First-principles data

At the PBEsol on HSE06 geometries level, Al on Zr's site next to Cl on O's site in monoclinic ZrO2 in P21/c (charge +1, spin 1/2, on the O site with 3 Zr at a mean 2.09 Å, about C1 symmetry, nucleus: O with 3 Zr at 2.17 to 2.24 Å, with the most spin) (remark: this charge is never the stable one) shows an isotropic ¹⁷O hyperfine coupling a of -23.9 MHz, an axial ¹⁷O hyperfine coupling b (A∥ = a + 2b) of -82.5 MHz, a quadrupole coupling eQVzz/h of ¹⁷O of -7.51 MHz and a net spin on the atom (in its Voronoi cell) of 0.544 electrons.